Calculated properties

[r²SCAN+rVV10] Co1 P1 Ru1 (space group Pnma, No. 62): net magnetic moment μ = 0.66 Bohr magnetons per atom
[r²SCAN] C1 Hf1 (space group P6_3/mmc, No. 194): net magnetic moment μ = 0.00 Bohr magnetons per atom
[PBE] B2 Ir1 Nb2 (space group Immm, No. 71): net magnetic moment μ = 0.00 Bohr magnetons per atom
[r²SCAN] Cu1 Mg1 Sn1 (space group F-43m, No. 216): net magnetic moment μ = 0.00 Bohr magnetons per atom
[r²SCAN+rVV10] Gd1 H6 N3 (space group R-3c, No. 167): net magnetic moment μ = 0.00 Bohr magnetons per atom
[r²SCAN+rVV10] Au1 Na1 Si1 (space group Imma, No. 74): net magnetic moment μ = 0.00 Bohr magnetons per atom
[r²SCAN] Li2 O3 Pd1 (space group C2/m, No. 12): net magnetic moment μ = 0.00 Bohr magnetons per atom
[r²SCAN] Au1 Ga1 Mn1 (space group P-62m, No. 189): net magnetic moment μ = 1.41 Bohr magnetons per atom